LAK run on an O vacancy in a stack of monoclinic HfO2(001) between TiN(111) electrodes, 4.7 Å from the electrode's outer plane at interface 2, in the monoclinic HfO2, at a site bonded to 3 Hf, 6.3×10¹³ per cm² (remark: one site in one model; not checked against measurements) finished: E_f(EF,electrode) relative to molecular O2 = 6.47 eV, scavenging reaction energy, this site's O to an inner N site of the electrode with the N pushed interface-ward or into the interface, negative if favorable = 6.59 eV, ΔE(O at this site + existing V_N in electrode → O on the N site), negative if downhill = 1.77 eV, relocation energy of oxygen from this site to the nearest interface (negative if favorable) = 0.91 eV